Formula & System & Theory & Remark & Shortest bond from adsorbate F to surface Ga [Å] & Shortest bond from adsorbate C to surface Ga [Å] & Shortest bond from adsorbate C to surface N [Å] & Largest change in C-F bond length on adsorption [Å] \\
\hline
CF2 adsorption on GaN(0001) with F coverage of three quarters relative to the top Ga atoms & coverage 0.95 per nm², intact & r2SCAN+rVV10 & the slab has an unscreened polarization field; a bond of the surface opens & 2.04 & 1.94 & 1.38 & 0.200 \\